Simulation summary

LiNb2B6 (space group P6/mmm) by r2SCAN+rVV10 => majority-minus-minority spin polarisation of the current 0.00 %, vF (rms) 6.01 10⁵ m/s, minimum plasma frequency over all directions 3.98 eV, ρλ product 14.1 10⁻¹⁶ Ω m², ρλ along the best axis 12.7 10⁻¹⁶ Ω m², highest ρλ among the transport axes 18.0 10⁻¹⁶ Ω m²
orthorhombic Ti2AlGe3 (space group Amm2, No. 38) by r²SCAN => majority-minus-minority spin polarisation of the current 0.00 %, minimum plasma frequency over all directions 2.41 eV, largest plasma energy ħω_p along any direction 4.02 eV, ρλ product 24.8 10⁻¹⁶ Ω m², ρλ along the best axis 16.3 10⁻¹⁶ Ω m², highest ρλ among the transport axes 35.4 10⁻¹⁶ Ω m²